ruthenium diantimonide (010) (Pnnm)/magnesium fluoride (110) (P42/mnm) interface by r²SCAN+rVV10 => work of separation 0.275 J/m², shortest distance across 2.41 Å, interface dipole 0.184 eV
La3Sb/zirconia interface by r²SCAN (remark: a learned potential made the glass) => work function of the parted electrode 2.68 eV
ScAlN2(010) (Pmc21) [wurtzite (10-10)]/neodymium nitride (100) (Fm-3m), fit 2 by r²SCAN+rVV10 with HSE06 band edges (remark: 4f levels left out) => valence offset (film less substrate) -0.641 eV, conduction offset (film less substrate) 3.07 eV
Cd2SeTe(001) covered by Pt2Ge by r²SCAN => interface energy 0.673 J/m²
cobalt aluminate (110) (Fd-3m)/CdZnTe2(100) (P-4m2) [zincblende (110)] interface by r²SCAN+rVV10 => work of separation 0.563 J/m², shortest distance across 1.91 Å, interface dipole -0.560 eV
magnesium bismuthate (100) (P42/mnm)/alumina(01-12) (R-3c) interface by r²SCAN+rVV10 => shortest distance across 1.80 Å, interface dipole 1.35 eV
zirconium(0001) (P63/mmc)/tantalum disulfide (0001) (P63/mmc) interface by r²SCAN+rVV10 => work of separation 4.39 J/m², shortest distance across 2.63 Å, contact potential -1.79 eV
R-3m CuFeO2(01-12) on P63/mmc AgCoO2(10-10) by r²SCAN+rVV10 => work of separation 1.42 J/m², shortest distance across 2.02 Å, interface dipole 0.254 eV
tantalum nitride (10-10) (P-6m2)/BaNb4O6(100) (P4/mmm) interface, fit 2 by r²SCAN+rVV10 => work of separation 3.15 J/m², shortest distance across 2.24 Å, contact potential 2.12 eV
gadolinium scandate (001) (Pnma)/rubidium chloride (110) (Fm-3m) interface by r²SCAN+rVV10 => work of separation 0.587 J/m², shortest distance across 2.68 Å, interface dipole 1.28 eV
lead zirconate/BaxPb1−xZrO3 (x = 0.5) (substrate: Ba0.5Pb0.5ZrO3(001)) by a dielectric-dependent hybrid + spin-orbit coupling (remark: this method failed a lab check: barrier for electrons) => electron barrier from the first layer into the second 0.800 eV
thallium bromide (110) (Pm-3m)/disilicon dinitride oxide (100) (Cmc21) interface by r²SCAN+rVV10 => shortest distance across 2.21 Å